Calculated properties

Nb3V8Al in P3m1, W substituting for V (site 2 of 4), 1 in 24 by r2SCAN -> energy of substitution 0.06 eV
FeCo2Ga in Fm-3m, Hg substituting for Ga, 1 in 8 by MACE-MPA-0 (machine-learned potential) -> energy of substitution 2.41 eV
Cd3Se2Te in Fdd2, S_Se defect (site 2 of 3), 1 in 8 by HSE06 (remark: doubtful: it includes the strain energy of another functional's geometry) -> energy of substitution 0.07 eV
PbSn3S4 in Pm, Cl_S defect (site 3 of 4), 1 in 16 by rVV10 -> energy of substitution -0.06 eV
YIrO5 in C2/c, F substituting for O (site 1 of 3), 1 in 20 by PBEsol -> energy of substitution -1.38 eV
Ru2B3 in P63/mmc, Ta substituting for Ru, 1 in 16 by LDA (remark: doubtful: it includes the strain energy of another functional's geometry) -> energy of substitution 0.38 eV
NbAs2 in C2/m, Cu substituting for As (8-fold site), 1 in 24 by WC (remark: doubtful: it includes the strain energy of another functional's geometry) -> energy of substitution 2.55 eV
zinc-blende ZnS in F-43m, Ni substituting for Zn, 1 in 16 by r²SCAN+rVV10 (remark: doubtful: the run may have ended in a false, metastable or unconverged electronic or spin state) -> energy of substitution 1.90 eV